formula  symmetry  case  theory  remark  hole mass (harmonic mean over directions) [m_e]
Ti2SrBaO6  P4/mmm, #123  -1% uniaxial strain along [110]  PBE  doubtful  1.179
GeSiO4  P2_1, #4  at 12 GPa  PBE  -  1.583
ScInAl2O6  P-3m1  at 9 GPa  TPSS  -  1.545
GeHf5N8  Pm, #6  -  PBE  doubtful  1.627